Calculations on Hf_i^0 in ZrHfLa2O7 in Imma (44-atom cell) with hybrid DFT (HSE06) yield a calculated widest gap near the Fermi level of 2.983 eV and a calculated gap between filled and empty levels of 2.418 eV.